Compound & Symmetry & Case & Functional & Remark & Formation energy from the elements [eV/atom] & lab value \\
\hline
WPd5Te & P4/mmm, tetragonal & - & MACE-MPA-0 (machine-learned potential) & - & -0.1 & - \\
BaMgYTaO6 & F-43m & - & rMS-RPBEl & - & -2.8 & - \\
ZrCo5 & F-43m, cubic & - & RPA@PBEsol & doubtful: it includes the strain energy of another functional's geometry & -0.1 & - \\
K2Ag & P6/mmm & - & MACE-MPA-0 (machine-learned potential) & - & 0.2 & - \\
AuPdIn2 & P3m1, trigonal & - & GGA-PBEsol & - & -0.1 & - \\
Ba2CoZnN & P4/mmm & - & rev-vdW-DF2 & - & -0.4 & - \\
Ca2CoZnO2S2 & P3m1, trigonal & - & GGA-PBEsol & - & -1.8 & - \\
Cu2BiSbS2F4 & Amm2 & - & rSCAN & doubtful: it includes the strain energy of another functional's geometry & -1.4 & - \\
MgMn3Se2Te2 & P3m1 & - & r²SCAN & - & -0.8 & - \\
BaGdGe2 & Cmcm, orthorhombic & - & r²SCAN & - & -0.8 & - \\
Ti3Al & P63/mmc & - & SevenNet-0 (machine-learned potential) & - & -0.3 & formation enthalpy = -23.5 kcal/mol (298 K) \\
ZrV3S5Te3 & P3m1, trigonal & - & MACE-MPA-0 (machine-learned potential) & doubtful: it includes the strain energy of another functional's geometry & -0.7 & - \\
PtFe4Ni3 & C2, monoclinic & - & PET-OMat-S (machine-learned potential) & - & -0.1 & - \\
K3Ag2AuAs2 & P1 & - & PET-OMat-S (machine-learned potential) & - & -0.4 & - \\
Ni3AuC & Pm-3m, cubic & - & SOGGA & - & 0.1 & - \\
SnHg5S3TeSe2 & Cm, monoclinic & - & GGA-PBEsol & - & -0.2 & - \\
Zr3Au & P4/mmm, tetragonal & - & PET-OMAD-S (machine-learned potential) & - & -0.3 & - \\
Sc2MnAuC & P4/mmm, tetragonal & - & r²SCAN & not the ground state; doubtful & -0.7 & - \\
LiZrRhSn & F-43m, cubic & - & r²SCAN & - & -0.8 & - \\
VS3 & P-1, triclinic & - & PET-OMat-S (machine-learned potential) & doubtful: it includes the strain energy of another functional's geometry & -0.6 & - \\
YGeTaO6 & P42nm, tetragonal & - & LDA & doubtful: it includes the strain energy of another functional's geometry & -3.0 & - \\
ZnInGaSe3Te & P1, triclinic & ordering with P1 symmetry, 67% of pairs unlike & PET-OMat-S (machine-learned potential) & - & -0.6 & - \\
Sc8Fe2InGa5 & I4/mmm, tetragonal & - & PET-OMat-S (machine-learned potential) & - & -0.5 & - \\
AuGeSb & P213, cubic & - & PET-MAD-S 1.6 (machine-learned potential) & - & 0.0 & - \\
Ca2MgHgSb4 & I-4m2 & - & HSE & doubtful: it includes the strain energy of another functional's geometry & -0.6 & - \\
zirconium molybdate & C2/m, monoclinic & - & r²SCAN & doubtful: it includes the strain energy of another functional's geometry & -2.6 & - \\
HfTiTe4 & P2/c, monoclinic & - & rVV10 & - & -0.7 & - \\
Ba2CuO2F & R-3m & - & r²SCAN & - & -2.6 & - \\
AgAu4PdSn2 & Pmm2 & - & SG4 & - & -0.2 & - \\
Sr3ZrFeRuO9 & P3m1, trigonal & - & GGA-PBEsol & - & -2.5 & - \\
ZrS2I2 & P-1, triclinic & - & SevenNet-0+D3(BJ) (machine-learned potential) & - & -1.2 & - \\
InGaBi2 & C2/m, monoclinic & - & r²SCAN & - & 0.1 & - \\